{"compound": "(101) surface of α-cristobalite SiO2 with 4.9 Q³ silanols/nm²", "system": "band of the C-C stretch of CH3 bonded to C (mixed with the Si-O stretch of O bonded to C and Si; O-C stretch of CH2 bonded to C and O; one mode per cell) at the reacting site after the step O-H* + SiMe3(OEt) → O-SiMe2(OEt)* + CH4, lateral cell size 1.6 nm²", "method": "GGA-PBEsol", "remark": "such values missed their lab check in r2SCAN+rVV10; the product may have lower forms", "harmonic vibrational wavenumber ν̃ [1/cm]": 921}